Computed values

Compound; Space group; System; Theory; Remark; Result; experiment
orthorhombic ordered Cs₁.₅Rb₁.₅OBr; Fmmm, no. 69; -; MACE-MPA-0 (machine-learned potential); -; elastic Debye temperature 166.9 K; -
CuSe2; Pnnm; (010) surface, 12.5 Å film; PBEsol; -; work function 5.16 eV; -
triclinic C₂Li₄OS₅; P1, no. 1; -; PBEsol; -; volume 18.0 Å³/atom; -
tetragonal MgMnTe₂; P4̄m2, no. 115; indium incorporated on the magnesium sublattice, 1 out of 8; PBE; -; substitution energy 1.55 eV; -
orthorhombic Al₃N₂P; Imm2, no. 44; neutral phosphorus vacancy defect, 30-atom supercell; PBE; -; largest spin moment on one atom 0.040 μB; -
monoclinic La₃O₆Y; Pm, no. 6; neutral lanthanum vacancy defect (site 1 of 3), 30-atom supercell; PBE; -; "theoretical widest gap near the Fermi level 3.461 eV; theoretical gap between filled and empty levels 0.034 eV"; -
α-Ti; P63/mmc; (0001) surface, 20.9 Å film; PBE; -; "mean distance to the nearest neighbour 2.817 Å; distance between the film's outermost nuclei 18.41 Å; shortest distance between two atoms 2.750 Å"; -
orthorhombic ordered Hf₀.₅Zr₀.₅O₂(010) slab; Pmmn, no. 59; film thickness 5.4 Å; PBEsol; -; surface energy 1.83 J/m2; -
orthorhombic HfS₈SnW₂; Pmm2, no. 25; -; PBE+D3(BJ); -; volume 19.8 Å³/atom; -
rhombohedral ordered Sn₀.₃₇₅Ge₀.₆₂₅; R3m, no. 160; neutral tin vacancy defect (site 1 of 3), 32-atom supercell; PBE; -; density of states within about 0.4 eV of the Fermi level 0.248 states/eV per atom; -
tetragonal AuORb(110) slab; I4/mmm, no. 139; film thickness 20.9 Å; PBEsol; -; electron affinity 1.85 eV; -
tetragonal F₃FeK; I4/mcm, no. 140; neutral oxygen in an interstitial position, 30-atom supercell; r2SCAN; -; "density of states within about 0.4 eV of the Fermi level 0.227 states/eV per atom; spin polarisation near the Fermi level -100 %; net spin moment of the cell 26 μB; largest spin moment on one atom 3.623 μB"; -
trigonal ordered Al₀.₅In₀.₅CuO₂(112̄0) slab; P3̄m1, no. 164; film thickness 7.8 Å; r2SCAN; -; theoretical smallest direct gap 0.532 eV; -
hexagonal CdPbSSe(101̄0) slab; P6₃mc, no. 186; film thickness 3.6 Å; r2SCAN; -; ionization energy 5.28 eV; -
cubic ordered Si₀.₅Sn₀.₅; F4̄3m, no. 216; neutral lithium in an interstitial position, 32-atom supercell, Sn-rich conditions; PBE; doubtful: it includes the strain energy of another functional's geometry; formation energy 0.35 eV; -
alpha-Al(111) slab; -; film thickness 13.8 Å; rSCAN; -; work function 4.15 eV; work function = 4.3 eV (single crystal, (111) face)
alpha-CsHF2; I4/mcm; neutral H vacancy, 32-atom cell; PBEsol; -; "net spin moment of the cell 1 μB; largest spin moment on one atom 0.470 μB"; -
zeta′-Au₅Sn; -; arsenic incorporated on the tin sublattice, 1 out of 4; PBEsol; doubtful; density of states within about 0.4 eV of the Fermi level 0.277 states/eV per atom; -
tetragonal ordered BaHf₀.₅Zr₀.₅S₃; P4/mmm, no. 123; -; LDA; -; theoretical band gap 0.37 eV; -
orthorhombic BaBrSb(010) slab; Fdd2, no. 43; film thickness 7.7 Å; PBEsol; -; "mean distance to the nearest neighbour 2.980 Å; distance between the film's outermost nuclei 4.958 Å; shortest distance between two atoms 2.732 Å"; -
orthorhombic Fe₄Ni(010) slab; Fmmm, no. 69; film thickness 4.0 Å; PBEsol; doubtful: it includes the strain energy of another functional's geometry; surface energy 2.95 J/m2; -
α-GeTe; -; -; HSE06@PBE; -; theoretical smallest direct gap 0.701 eV; -
monoclinic BiSb₃Se₃Te₃; Cm, no. 8; -; PBE+D3(BJ); -; mean spacing of the layers 9.759 Å; -
hexagonal GeMn₃; P6₃/mmc, no. 194; -; PBE; -; net magnetic moment 1.21 μB/atom; GeMn3 (D0_22, I4/mmm): saturation moment per atom = 0.23 μB (298 K, composition Mn3.4Ge)